{"compound": "InSb", "space_group": "F-43m", "system": "inclusion of four hexagonally stacked layers on (111), both faces together", "method": "LDA on r²SCAN geometries", "remark": "not checked against measurements", "fault energy per unit area [mJ/m²]": 76.2}
{"compound": "RhAl", "space_group": "Pm-3m", "system": "antiphase boundary on (110), with a shift of 1/2[1-11], after sliding sideways from the ideal structure", "method": "RPBE on r²SCAN geometries", "remark": "the same calculation in r2SCAN missed its lab check", "fault energy per unit area [mJ/m²]": 592}